Simulation summary

| Crystal | Space group | Case | Method | Result |
|---|---|---|---|---|
| CuIr<sub>2</sub>Sc<sub>4</sub>Mg | R-3m, #166 | neutral Cu on the Mg site, 32-atom cell, from the pure elements | GGA-PBEsol | E<sub>form</sub> -0.5 eV |
| Mo<sub>9</sub>Ti<sub>2</sub>Hf | Immm, #71 | - | r²SCAN | calculated band gap E<sub>g</sub> 0.0 eV |